| Formula | Symmetry | Case | Functional | Remark | Result | expt. |
|---|---|---|---|---|---|---|
| InB₂N₂Sb | P3m1 | - | r²SCAN+rVV10 | - | density 5.521 g/cm³; mean distance to the nearest neighbour 1.775 Å; lattice constant a 2.916 Å; lattice constant c 11.69 Å; mean distance from the B site to its first shell of neighbours 1.589 Å | - |
| VSn₂S₄Se₂ | P3̄m1 | - | rev-vdW-DF2 | - | net magnetic moment 0.12 μB per atom | - |
| Ag₃InSn₂ | P6/mmm | - | DFT-HSE06 | doubtful: it includes the strain energy of another functional's geometry | formation energy 0.08 eV per atom | - |
| TaCo2 | Fd-3m | - | rVV10 | - | net magnetic moment 0.21 μB per atom | - |
| Pd₅Cu₄ | I4/mmm | (100) biaxial strain, ε = -1% | DFT-r2SCAN | - | lattice constant c 3.663 Å; density 10.84 g/cm³; mean distance to the nearest neighbour 2.620 Å; shortest distance from Pd to its first shell of neighbours 2.616 Å; longest distance from Pd to its first shell of neighbours 2.850 Å; strain normal to the (100) plane 1.115 % | - |
| KInBa₂Br₆ | R3 | - | PET-OMAD-S (machine-learned potential) | - | lowest optical phonon at the zone centre (negative if imaginary) 30.27 cm⁻¹ | - |
| Mo₂S₂SeTe | - | 2D slab, biaxially strained in plane by +1.6% | r²SCAN+rVV10 | - | hole mass (harmonic mean over directions) 4.111 m_e | - |
| C₂H₈AtN | C2/m | - | N12 | doubtful | hole mass (harmonic mean over directions) 1.726 m_e | - |
| Ba₃HfZr₂Sb₆ | C2/m | - | DFT-r2SCAN | - | elastic Debye temperature 221.4 K | - |
| TiNb₃Pd₁₂ | P3̄m1 | - | DFT-r2SCAN | - | formation energy -0.44 eV per atom | - |
| Cu2CdSnSeTe3 | Cm | - | optB88-vdW | - | density of states within about 0.4 eV of the Fermi level 0.154 states/eV per atom | - |
| L12 Fe3Pt | Pm-3m | +4.5% uniaxial strain along [110] | DFT-r2SCAN | - | mean Fermi velocity 4.396 10⁵ m/s; spin polarisation near the Fermi level -60.30 %; largest spin moment on one atom 3.082 μB; uniaxial stress, positive in tension -1.627 GPa | unstrained Fe3Pt (ordered fcc, Pm-3m): ordered moment 2.7 μB (for Fe) |
| C₁₆H₂₂N₂O₄S | P1 | P = 2 GPa | optB88-vdW | - | hole mass (harmonic mean over directions) 1.082 m_e | - |
| Mg₂MnCdSeTe₃ | Pm | - | r²SCANh | not the ground state | calculated band gap 2.25 eV | - |
| Sc3As2Se | P-3m1 | - | DFT (LDA) | doubtful: it includes the strain energy of another functional's geometry | formation energy -1.58 eV per atom | - |
| Pt₆AlIn | P4/mmm | P4/mmm-ordered, unlike-pair fraction 33% | LAK | - | density of states within about 0.4 eV of the Fermi level 0.603 states/eV per atom | - |
| Zr₂GeBiTe₂ | P4̄m2 | - | HSE06+D3(BJ) | - | density of states within about 0.2 eV of the Fermi level 0.251 states/eV per atom | - |
| KBaAs | F4̄3m | - | DFT-PBEsol | doubtful | static dielectric constant 10.5 | - |
| SnHg₃Se₄ | I4̄2m | uniaxial [100] strain of +2% | DFT-r2SCAN | - | volume 31.7 Å³ per atom | - |
| Co₃CuSe₄S₄ | C2/m | sheared by +1.5% between the [010] and [100] axes | EV93 | - | density of states within about 0.4 eV of the Fermi level 0.599 states/eV per atom | - |
| LiSr₂AgO₄ | P4/mmm | - | DFT (LDA) | - | shear modulus (Hill average) 57.38 GPa; Young's modulus (Hill average) 145.9 GPa; elastic constant C11 255.9 GPa; elastic constant C12 60.39 GPa; elastic constant C13 40.91 GPa | - |
| Pd₄Te₃SeBr₈ | Cm | - | r²SCAN+D3(BJ) | - | formation energy -0.55 eV per atom | - |
| MnGeO₄ | C2/m | - | PBEsol+DMFT | - | largest lasting moment of a d shell in the paramagnet 2.985 μB; largest instantaneous moment of a d shell 3.186 μB | - |
| Cd2ZnSb2 | P3m1 | - | SCAN+rVV10 | - | volume 24.9 Å³ per atom | - |